| formula | symmetry | system | theory | remark | quadrupolar coupling constant CQ for nitrogen-14 [MHz] | Voronoi spin population of the atom [electrons] |
|---|---|---|---|---|---|---|
| beta-Si3N4 | P63/m | B on Si's site next to a vacancy of N, charge +1, spin 1/2, on the N site with 3 Si at a mean 1.73 Å, about Cs symmetry, nucleus: N with 3 Si at 1.70 to 1.76 Å, 1.7 Å from the atom with the most spin | r2SCAN on HSE06 geometries | this charge is never the stable one | -2.19 | 0.035 |